DFT results

| Crystal | Symmetry | System | Functional | Lowest optical phonon at the zone centre (negative if imaginary) [cm⁻¹] | Mean electronic relative permittivity | Long-wavelength refractive index (mean over directions) | Birefringence (extraordinary less ordinary index) |
|---|---|---|---|---|---|---|---|
| Cs2SrH4 | I4/mmm | on the lattice of Cs2CaH4 | GGA-PBEsol | 48.77 | 3.556 | 1.886 | 0.009 |